Simulation summary

Crystal & Symmetry & Theory & Result \\
\hline
ScRhCu2 & I4/mmm & DFT-r2SCAN & avg. Bader vol. (Sc) 9.6 Å3; avg. Bader vol. (Rh) 18.8 Å3; avg. Bader vol. (Cu) 13.7 Å3 \\
H14B12O12 & P2_1/c & r²SCAN+rVV10 & avg. Bader vol. (H) 1.6 Å3; avg. Bader vol. (B) 5.5 Å3; avg. Bader vol. (O) 15.5 Å3 \\
Pd8PtAs2 & C2/m & DFT-r2SCAN & avg. Bader vol. (Pd) 15.3 Å3; avg. Bader vol. (Pt) 18.1 Å3; avg. Bader vol. (As) 14.0 Å3 \\
Rb2PbCdCl6 & Fm-3m & r²SCAN+rVV10 & avg. Bader vol. (Rb) 32.6 Å3; avg. Bader vol. (Pb) 22.3 Å3; avg. Bader vol. (Cd) 15.2 Å3; avg. Bader vol. (Cl) 34.8 Å3 \\
VFeRhIr & I-4m2 & DFT-r2SCAN & avg. Bader vol. (V) 9.1 Å3; avg. Bader vol. (Fe) 10.3 Å3; avg. Bader vol. (Rh) 15.7 Å3; avg. Bader vol. (Ir) 18.4 Å3 \\
K3NaU2S6 & C2/m & r²SCAN+rVV10 & avg. Bader vol. (K) 21.0 Å3; avg. Bader vol. (Na) 9.5 Å3; avg. Bader vol. (U) 19.8 Å3; avg. Bader vol. (S) 33.6 Å3 \\
LaMg3Rh & P2_1/m & DFT-r2SCAN & avg. Bader vol. (La) 24.7 Å3; avg. Bader vol. (Mg) 16.8 Å3; avg. Bader vol. (Rh) 41.5 Å3 \\
Y4GeO8 & Pnma & DFT-r2SCAN & avg. Bader vol. (Y) 12.6 Å3; avg. Bader vol. (Ge) 8.3 Å3; avg. Bader vol. (O) 14.6 Å3 \\